DFT results

crystal & space group & case & theory & remark & result \\
\hline
Li2CaMgCl6 & R3 & Sb substituting for Mg, 1 in 4 & MVS & - & net spin moment of the cell 0.996 μB; largest spin moment on one atom 0.405 μB \\
rhombohedral elemental bismuth & - & substitutional germanium dopant, site fraction 1/32 & DFT-HSE06 & doubtful & density of states within about 0.4 eV of the Fermi level 0.196 states/eV per atom \\
InGaAl2N4 & Pm & - & RS-DDH & - & computed widest gap near the Fermi level 3.264 eV; computed gap between filled and empty levels 3.264 eV \\
(100) Ir$_{2}$Mg$_{2}$Sr surface & I4/mmm & d$_{slab}$ = 13.1 Å & DFT-r2SCAN & - & work function 3.71 eV \\
Ba$_{2}$Ca$_{4}$Sr$_{3}$ & C2/m & neutral strontium vacancy defect (next to 3 Ba, 7 Ca and 2 Sr), 36-atom host supercell & optPBE-vdW & - & density of states within about 0.4 eV of the Fermi level 1.482 states/eV per atom \\
(11-20) CoFe$_{5}$ surface & P-3m1 & d$_{slab}$ = 7.9 Å & vdW-DF2 & - & magnetic moment 2.29 μB/atom \\
(100) CdCs$_{2}$GeTe$_{4}$ surface & I-42m & d$_{slab}$ = 18.0 Å & r2SCAN+D3(BJ) & - & ionization potential 5.28 eV \\
(100) InIr$_{2}$U$_{2}$ surface & P4/mbm & d$_{slab}$ = 11.4 Å & DFT-PBEsol & - & mean distance to the nearest neighbour 2.753 Å; distance between the film's outermost nuclei 9.892 Å; shortest distance between two atoms 2.704 Å \\
zirconium tritelluride (ZrTe$_{3}$) & P2$_{1}$/m & freestanding sheet, 2-layer stack & DFT (LDA) & - & density of states within about 0.2 eV of the Fermi level 0.300 states/eV per atom \\
CoAuSn6 & R-3 & - & DFT-PBEsol & - & bulk modulus 70 GPa \\
(110) CaGa$_{2}$Ni surface & Cmcm & d$_{slab}$ = 3.7 Å & DFT-HSE06 & doubtful: it includes the strain energy of another functional's geometry & surface energy 1.08 J/m2 \\
MoN$_{4}$Nb$_{3}$ & P-6m2 & - & DFT-r2SCAN & - & density of states within about 0.4 eV of the Fermi level 0.318 states/eV per atom \\